{"formula": "Ti2Ni3Te3O16", "sg": "Cm", "xc": "r2SCAN+U", "bulk modulus [GPa]": 96}